{"formula": "Ti2Pd2Sn", "sg": "Cmcm", "xc": "r²SCAN", "density of states at the Fermi level with spin-orbit coupling [per eV per atom]": 0.51}
{"formula": "In3SnBi", "sg": "C2/m", "xc": "r2SCAN+rVV10", "closest Sn–Sn contact distance [Å]": 3.03, "closest In–In contact distance [Å]": 3.04, "shortest Sn–Bi bond length [Å]": 3.12}
{"formula": "AgAs3S5", "sg": "C2/m", "xc": "r²SCAN", "electron DOS mass mde [m_e]": 0.28, "effective density of states for electrons at room temperature [cm^-3]": 3.7e+18, "splitting between the lowest and second-lowest conduction bands [eV]": 0.07, "hole effective mass [m_e]": 0.62, "m*_DOS,h [m_e]": 0.84, "valence band effective density of states Nv at room temperature [cm^-3]": 1.9e+19}
{"formula": "LaCu2ScO2Se2", "sg": "P4mm", "xc": "r²SCAN", "average Bader volume per La atom [Å3]": 18.5, "average Bader volume per Cu atom [Å3]": 13.2, "average Bader volume per Sc atom [Å3]": 10.3, "average Bader volume per O atom [Å3]": 12.6, "average Bader volume per Se atom [Å3]": 25.9}
{"formula": "HfPd5Cu2", "sg": "I4/mmm", "xc": "r²SCAN", "average interband contribution to Im(ε) in the 800–2500 nm range": 43}
{"formula": "Ca4Zn", "sg": "P-421c", "xc": "r²SCAN", "⟨q_Bader⟩(Ca) [e]": 0.94, "⟨q_Bader⟩(Zn) [e]": -3.36}
{"formula": "SnH2F4", "sg": "Cc", "xc": "r2SCAN+rVV10 shifted to the HSE06 gap", "long-wavelength refractive index": 1.58, "optical permittivity ε_opt": 2.50, "refractive index n (λ = 589 nm)": 1.61, "double refraction at long wavelengths": 0.066, "optical birefringence at 589 nm": 0.072, "Abbe number": 33}
{"formula": "Ti2RhGa", "sg": "F-43m", "xc": "r²SCAN", "imaginary dielectric function ε2 (interband only) at 0.5 eV": 35, "imaginary dielectric function ε2 (interband only) at 0.75 eV": 6.8, "imaginary dielectric function ε2 (interband only) at 1 eV": 1.9, "imaginary dielectric function ε2 (interband only) at 1.25 eV": 8.2, "imaginary dielectric function ε2 (interband only) at 1.5 eV": 30, "imaginary dielectric function ε2 (interband only) at 2 eV": 30}
{"formula": "ZnGa2Cl6", "sg": "C2/c", "xc": "r2SCAN+rVV10", "ΔHf [eV per atom]": -1.3}
{"formula": "FeP4", "sg": "C2/c", "xc": "r2SCAN shifted to the HSE06 gap", "refractive index nb at 589 nm": 4.43, "n(589 nm) at 3° from the a axis": 4.45, "refractive index at 589 nm approximately along c*": 4.72}
{"formula": "MoTe2O7", "sg": "P21/c", "xc": "r²SCAN", "ΔHf [eV per atom]": -1.5}
{"formula": "Li4OsO5", "sg": "I4/m", "xc": "r²SCAN", "⟨q_Bader⟩(Li) [e]": 0.90, "⟨q_Bader⟩(Os) [e]": 2.54, "⟨q_Bader⟩(O) [e]": -1.23}
{"formula": "Au4Ga2Sn", "sg": "Cmmm", "xc": "r²SCAN", "average Bader volume per Au atom [Å3]": 22.2, "average Bader volume per Ga atom [Å3]": 13.4, "average Bader volume per Sn atom [Å3]": 21.2}
{"formula": "CsRbCu2ZrSe4", "sg": "P2", "xc": "r2SCAN+rVV10", "VB1–VB2 splitting [eV]": 0.10}
{"formula": "SrNiZn2Ga", "sg": "Imm2", "xc": "r²SCAN", "D(EF) [per eV per atom]": 0.44}
{"formula": "Cs2Rb2BeAs2", "sg": "R-3m", "xc": "HSE06", "calculated Eg (direct) [eV]": 1.63, "calculated SOC-corrected band gap [eV]": 1.42}